First-principles data

tetragonal Ho-Co-In compound Ho2CoIn8 (space group P4/mmm)
functional: r²SCAN
elastic tensor component C11: 121 GPa
elastic tensor component C12: 39.3 GPa
elastic tensor component C13: 40.8 GPa
elastic tensor component C33: 120 GPa
elastic tensor component C44: 31.3 GPa
elastic tensor component C66: 39.9 GPa

orthorhombic AuPClF3 (space group Pnma)
functional: r2SCAN+rVV10
elastic tensor component C44: 7.7 GPa
elastic tensor component C55: 6.9 GPa
elastic tensor component C66: 9.6 GPa

Y2MgIrO6 (space group P21/c)
functional: r²SCAN
elastic tensor component C44: 92.7 GPa
elastic tensor component C55: 54.1 GPa
elastic tensor component C66: 95.2 GPa
elastic tensor component C15: -5.7 GPa
elastic tensor component C25: -4.3 GPa
elastic tensor component C35: 19.6 GPa

monoclinic Na2Dy2B2TeO10 (space group P21/c)
functional: r²SCAN
elastic tensor component C44: 49.0 GPa
elastic tensor component C55: 42.8 GPa
elastic tensor component C66: 48.3 GPa
elastic tensor component C15: -3.5 GPa
elastic tensor component C25: 8.7 GPa
elastic tensor component C35: -36.1 GPa

monoclinic Nb-Fe-Ru compound Nb4FeRu5 (space group C2/m)
functional: r²SCAN
elastic tensor component C46: -6.8 GPa

monoclinic scandium tantalum niobium carbide Sc3Ta2NbC6 (space group C2/m)
functional: r²SCAN
elastic tensor component C44: 184 GPa
elastic tensor component C55: 182 GPa
elastic tensor component C66: 189 GPa
elastic tensor component C15: -13.5 GPa
elastic tensor component C25: 14.2 GPa
elastic tensor component C35: 0.6 GPa

triclinic Y12SnSi4S28 (space group P1)
functional: r²SCAN
elastic tensor component C44: 42.4 GPa
elastic tensor component C55: 35.6 GPa
elastic tensor component C66: 41.6 GPa
elastic tensor component C14: 2.9 GPa
elastic tensor component C15: -0.2 GPa
elastic tensor component C16: 1.9 GPa

monoclinic Ti-Nb-Ir compound Ti4NbIr (space group C2/m)
functional: r²SCAN
elastic tensor component C11: 254 GPa
elastic tensor component C12: 123 GPa
elastic tensor component C13: 102 GPa
elastic tensor component C22: 231 GPa
elastic tensor component C23: 118 GPa
elastic tensor component C33: 230 GPa

monoclinic Ti-Nb compound TiNb10 (space group C2/m)
functional: r²SCAN
elastic tensor component C11: 191 GPa
elastic tensor component C12: 144 GPa
elastic tensor component C13: 166 GPa
elastic tensor component C22: 205 GPa
elastic tensor component C23: 155 GPa
elastic tensor component C33: 185 GPa

monoclinic yttrium magnesium zirconium nitride Y2MgZr3N6 (space group C2/m)
functional: r²SCAN
elastic tensor component C44: 156 GPa
elastic tensor component C55: 148 GPa
elastic tensor component C66: 146 GPa
elastic tensor component C15: 4.6 GPa
elastic tensor component C25: 0.6 GPa
elastic tensor component C35: 1.5 GPa

orthorhombic Sr-Fe-Sn compound SrFe4Sn6 (space group Fmm2)
functional: r²SCAN
elastic tensor component C44: 41.1 GPa
elastic tensor component C55: 44.4 GPa
elastic tensor component C66: 32.1 GPa

triclinic calcium manganese chromium oxide Ca2MnCrO6 (space group P-1)
functional: r2SCAN+U
elastic tensor component C45: 1.0 GPa
elastic tensor component C46: 0.6 GPa
elastic tensor component C56: 3.4 GPa

TmP (space group Fm-3m)
functional: r²SCAN
elastic tensor component C11: 227 GPa
elastic tensor component C12: 30.6 GPa
elastic tensor component C44: 56.6 GPa

rhombohedral Y-Ir-Cu compound Y2Ir3Cu (space group R-3m)
functional: r²SCAN
elastic tensor component C11: 297 GPa
elastic tensor component C12: 145 GPa
elastic tensor component C13: 119 GPa
elastic tensor component C33: 286 GPa
elastic tensor component C44: 57.2 GPa
elastic tensor component C14: 11.0 GPa

Y5Rh4Au (space group P4/mmm)
functional: r²SCAN
elastic tensor component C11: 157 GPa
elastic tensor component C12: 96.6 GPa
elastic tensor component C13: 78.7 GPa
elastic tensor component C33: 176 GPa
elastic tensor component C44: 36.0 GPa
elastic tensor component C66: 34.3 GPa

Mn3(PO4)2 (space group P21/c)
functional: r2SCAN+U
elastic tensor component C46: 0.7 GPa

Rb3CuCl5 (space group Ibam)
functional: r2SCAN+rVV10
elastic tensor component C44: 12.5 GPa
elastic tensor component C55: 12.0 GPa
elastic tensor component C66: 9.6 GPa

hexagonal rubidium lead arsenide RbPbAs (space group P63mc)
functional: r2SCAN+rVV10
elastic tensor component C11: 46.8 GPa
elastic tensor component C12: 18.0 GPa
elastic tensor component C13: 16.7 GPa
elastic tensor component C33: 36.2 GPa
elastic tensor component C44: 16.7 GPa

fibrous red phosphorus (P)
functional: r2SCAN+rVV10
elastic tensor component C44: 8.0 GPa
elastic tensor component C55: 8.2 GPa
elastic tensor component C66: 31.6 GPa
elastic tensor component C14: 3.8 GPa
elastic tensor component C15: 2.1 GPa
elastic tensor component C16: 13.5 GPa

orthorhombic C4H10I3NOPb (space group P212121)
functional: r2SCAN+rVV10
elastic tensor component C44: 2.7 GPa
elastic tensor component C55: 10.0 GPa
elastic tensor component C66: 2.0 GPa

orthorhombic lithium tantalum oxide Li2TaO3 (space group Fddd)
functional: r²SCAN
elastic tensor component C44: 100 GPa
elastic tensor component C55: 50.1 GPa
elastic tensor component C66: 107 GPa

monoclinic titanium nitride Ti4N3 (space group C2/m)
functional: r²SCAN
elastic tensor component C46: 2.0 GPa

triclinic Rb2Zn(H2P2O7)2·2H2O (space group P-1)
functional: r²SCAN
elastic tensor component C44: 11.1 GPa
elastic tensor component C55: 7.2 GPa
elastic tensor component C66: 8.4 GPa
elastic tensor component C14: -0.2 GPa
elastic tensor component C15: 2.0 GPa
elastic tensor component C16: 6.4 GPa

monoclinic vanadium chromium aluminum carbide V2Cr4Al3C3 (space group C2/c)
functional: r²SCAN
elastic tensor component C46: -0.3 GPa